Crystal; Symmetry; System; Functional; Remark; Result; observed
ThO2(110) [Fm-3m] deposited on LaTaO4(100) [P2_1/c]; -; -; r2SCAN+rVV10 with HSE06 band edges; -; "valence offset (film less substrate) 0.358 eV; conduction offset (film less substrate) 1.39 eV"; -
Al2O3(0001) [R-3c] deposited on PbTe(111) [Fm-3m]; -; -; r2SCAN+rVV10 with HSE06 band edges; -; "valence offset (film less substrate) -2.31 eV; conduction offset (film less substrate) 5.50 eV"; -
BeO(0001)B [P6_3mc] on MoS2(0001) [P6_3/mmc], fit 2; -; -; r2SCAN+rVV10; -; "work of separation 0.585 J/m²; shortest distance across 2.25 Å; interface dipole 0.407 eV"; -
CsF(110) [Fm-3m] deposited on LaSb5O12(10-14) [R-3m]; -; -; r2SCAN+rVV10 with HSE06 band edges; -; "valence offset (film less substrate) -1.32 eV; conduction offset (film less substrate) 1.32 eV"; -
1L-ZrS2/1L-WTeS; -; -; HSE06 with r2SCAN's spin-orbit shift; -; "calculated lower sheet's gap 1.65 eV; calculated upper sheet's gap 1.98 eV"; -
C14 WBe2; P63/mmc; -; r2SCAN meta-GGA; -; "density 10.75 g/cm³; energy above competing phases -97 meV/atom; cohesive energy 5.51 eV/atom; states at Fermi level 0.31 per eV per atom"; density 10.744 g/cm³ (X-ray density)
PtGe(001) [Pnma] on Cu(111) [Fm-3m], fit 2; -; -; r2SCAN+rVV10; -; "work of separation 2.56 J/m²; shortest distance across 2.29 Å; contact potential -0.147 eV"; -
Cu2 O1 Sc4; No. 139; -; r2SCAN meta-GGA; the magnetic order is undecided; net moment 0.11 μB/atom; -
InP/ZnxMg1−xSe (x = 0.1875), strained to InP (110); -; -; HSE06 with spin–orbit coupling; -; "hole barrier from the first layer into the second 1.20 eV; calculated first layer's gap 1.38 eV; calculated second layer's gap 3.21 eV"; -
Pt3Be–Al2O3 interface; -; -; r2SCAN with HSE06 band edges; "a learned potential made the glass; doubtful"; hole barrier 3.16 eV; -
Re1 Si1 Zr1; No. 91; (100) slab; r2SCAN meta-GGA; -; work function 4.46 eV; -
CsZr2N3; P-3m1; -; r2SCAN meta-GGA; -; volume 15.7 Å³/atom; -